Crystal  Space group  Case  Theory  Remark  Result
TiF2Cl2  Cmmm  -  r2SCAN+D3(BJ)  doubtful  directional harmonic mean hole mass ⟨1/mh*⟩⁻¹ 1.520 mₑ
MgO  Fm-3m  -0.75% uniaxial strain along [110]  PBE+D3(BJ)  -  directional harmonic mean hole mass ⟨1/mh*⟩⁻¹ 0.865 mₑ; strain energy 0.612 meV/atom; σ (uniaxial, tension positive) -2.418 GPa